{"compound": "TeS2", "space_group": "C2, no. 5", "system": "no spin", "method": "r²SCAN+rVV10", "ρ [g/cm³]": 3.94, "cohesive energy E_c [eV per atom]": 2.83}
{"compound": "Y2SbS3", "space_group": "P-3m1, no. 164", "method": "r²SCAN+rVV10", "bulk modulus B [GPa]": 30}